Computed values

## a-InGaZnO4 model prepared by cooling at 3 K/ps, O atom (bonded to 1 In, 1 Ga and 2 Zn; 3.48 Å from the defect) at interstitial H (charge -1; as a hydroxyl; nearest metals Zn at 2.3 Å, Zn at 2.5 Å, In at 2.6 Å, In at 2.6 Å and Ga at 3.0 Å)
DFT-r2SCAN results
remark: not checked against measurements; a learned potential made the glass; it may ionize in a larger cell; metals trap two of the electrons, and in HSE06 such forms are almost never as stable as charge +1; without the cell's charged background, about 0.2 eV higher per unit of positive charge; with the core hole its sign may differ
initial-state ΔBE(O 1s) vs. the O mean in the defect-free film: 0.03 eV
change in the atom's initial-state O 1s binding energy on introducing the defect: 0.05 eV